formula & space group & method & DOS(E$_F$) (with SOC) [per eV per atom] \\
\hline
SrNbTeO6 & P-31c & r²SCAN & 0.38 \\
Ba$_2$Sc$_2$Sb$_2$S & No. 139 & r²SCAN+rVV10 & 0.93 \\
CuAu$_6$Sn & No. 12 & r²SCAN & 0.26 \\
Bi2IrSc6 & P-62m & r²SCAN & 0.65 \\